compound & symmetry & case & functional & remark & result \\
\hline
ZrHf$_{3}$Si$_{8}$ & Amm2, no. 38 & - & SevenNet-l3i5 (machine-learned potential) & - & volume 16.5 Å³/atom \\
ZrMoN2 & P-3m1 & +3% biaxial strain in the (11-20) plane & GGA-PBE & doubtful & mean Fermi velocity 3.048 10⁵ m/s \\
HfPtSe$_{4}$ & - & freestanding sheet & GGA-PBE & - & mean distance to the nearest neighbour 2.585 Å; height between the outermost atoms 3.164 Å; lattice constant a 3.764 Å; lattice constant b 6.247 Å; mean distance from the Hf site to its 6 nearest neighbours 2.687 Å \\
Bi$_{2}$RuAlO$_{6}$ & R-3, no. 148 & - & HSE06 hybrid DFT & - & largest spin moment on one atom 0.760 μB \\
BaCaHf$_{2}$O$_{6}$ & I-42m, no. 121 & - & SevenNet-0 (machine-learned potential) & - & lowest optical phonon at the zone centre (negative if imaginary) -96.50 cm⁻¹ \\
GaC$_{6}$ & P6/mmm, no. 191 & - & GGA-PBE & - & density 2.322 g/cm³; mean distance to the nearest neighbour 1.722 Å; lattice constant a 4.270 Å; lattice constant c 6.421 Å; mean distance from the Ga site to its 30 nearest neighbours 3.975 Å \\
MgHfSi$_{2}$O$_{7}$ & C2, no. 5 & ε_[010] = +3%, uniaxial & GGA-PBE & - & lattice constant a 6.523 Å; lattice constant b 8.748 Å; lattice constant c 4.706 Å; density 4.729 g/cm³; mean distance to the nearest neighbour 1.723 Å; shortest distance from Hf to its first shell of neighbours 2.061 Å \\
MgRhGe$_{3}$ & I4mm, no. 107 & - & LAK & - & density of states within about 0.2 eV of the Fermi level 0.323 states/eV per atom \\